Compound	Symmetry	System	Theory	Surface energy [J/m2]
Bi3SeS3 (0 1 0) surface	P21/m, no. 11	film 5.7 angstroms in thickness	r2SCAN meta-GGA	0.3